Calculated properties

We ran r²SCAN on WPd6Au (P4/mmm) and found that its real part ε1 of the complex permittivity for 633 nm light is -11 and its imaginary part of the dielectric function at 633 nm is 40.
When Hf3Zr2Bi2 (C2/m) is calculated with r²SCAN, the real part ε1 of the complex permittivity for 633 nm light is 4.6 and the imaginary part of the dielectric function at 633 nm is 19.
When Ca2Pd3Ga4Si (P-4m2) is calculated with r²SCAN, the real part ε1 of the complex permittivity for 633 nm light is -9.5 and the imaginary part of the dielectric function at 633 nm is 12.
We ran r²SCAN on CuSe2 (Pnnm) and found that its real part ε1 of the complex permittivity for 633 nm light is 4.1 and its imaginary part of the dielectric function at 633 nm is 6.0.
When Mg3NiPd2In3 (P-62m) is calculated with r²SCAN, the real part ε1 of the complex permittivity for 633 nm light is -13 and the imaginary part of the dielectric function at 633 nm is 15.
When In3SbTe2 (Immm) is calculated with r2SCAN+rVV10, the real part ε1 of the complex permittivity for 633 nm light is 14 and the imaginary part of the dielectric function at 633 nm is 20.
When V2GeC (P63/mmc) is calculated with r²SCAN, the real part ε1 of the complex permittivity for 633 nm light is -0.25 and the imaginary part of the dielectric function at 633 nm is 20.
We ran r²SCAN on HfRhIrPt (Pmmm) and found that its real part ε1 of the complex permittivity for 633 nm light is 3.1 and its imaginary part of the dielectric function at 633 nm is 19.
We ran r²SCAN on Fe4Co (Fmmm) and found that its real part ε1 of the complex permittivity for 633 nm light is -2.8 and its imaginary part of the dielectric function at 633 nm is 19.
When Pd2SnGe (Pmc21) is calculated with r²SCAN, the real part ε1 of the complex permittivity for 633 nm light is -1.2 and the imaginary part of the dielectric function at 633 nm is 26.
We ran r²SCAN on Sr3Rh4Al12 (P63/mmc) and found that its real part ε1 of the complex permittivity for 633 nm light is 9.6 and its imaginary part of the dielectric function at 633 nm is 15.
When LaCu2AlSi (P4/nmm) is calculated with r²SCAN, the real part ε1 of the complex permittivity for 633 nm light is 1.9 and the imaginary part of the dielectric function at 633 nm is 15.